{"compound": "monoclinic Sn2Si4GeC", "space_group": "Pm", "method": "PBEsol", "average volume per atom [Å³/atom]": 20.7}
{"compound": "tetragonal lithium calcium zirconium arsenide Li2CaZrAs4", "space_group": "P4mm", "system": "biaxial ε∥ = -0.75%, (110) plane", "method": "PBEsol", "average volume per atom [Å³/atom]": 18.4}
{"compound": "rhombohedral PoSe2", "space_group": "R-3m", "method": "rev-vdW-DF2", "average volume per atom [Å³/atom]": 29.3}
{"compound": "TaTi2S2Se4", "space_group": "P3m1", "method": "rev-vdW-DF2", "average volume per atom [Å³/atom]": 21.5}
{"compound": "monoclinic cerium iron carbide CeFeC2", "space_group": "Cc", "method": "PBEsol", "average volume per atom [Å³/atom]": 12.3}
{"compound": "trigonal Al4N2AsSb", "space_group": "P3m1", "system": "at 5 GPa", "method": "PBEsol", "average volume per atom [Å³/atom]": 15.0}
{"compound": "cubic Ga2RuIr intermetallic", "space_group": "Fm-3m", "method": "MACE-MPA-0 (machine-learned potential)", "average volume per atom [Å³/atom]": 14.0}
{"compound": "MgCdHg2Se4", "space_group": "R3m", "system": "R3m order with 10% unlike pairs", "method": "SevenNet-0+D3(BJ) (machine-learned potential)", "average volume per atom [Å³/atom]": 28.4}
{"compound": "orthorhombic silver magnesium iodide Ag2MgI4", "space_group": "Cmmm", "method": "PET-OMAD-S+D3(BJ) (machine-learned potential)", "average volume per atom [Å³/atom]": 28.6}
{"compound": "trigonal tungsten molybdenum nitride WMo5N3", "space_group": "P3m1", "system": "biaxial ε∥ = +1%, (0001) plane", "method": "HSE06", "average volume per atom [Å³/atom]": 11.9}
{"compound": "tetragonal sodium vanadium cobalt phosphide NaVCoP2", "space_group": "I-4m2", "method": "PBEsol", "average volume per atom [Å³/atom]": 14.4}
{"compound": "cubic Nb6InGa intermetallic", "space_group": "Pm-3", "system": "+2.4% uniaxial deformation along [111]", "method": "r2SCAN", "average volume per atom [Å³/atom]": 18.0}